First-principles data

Within LDA, ZrSSe (P2_1/m) (remark: without LO-TO splitting) is found to have an ω_max(Γ) of 317 cm⁻¹.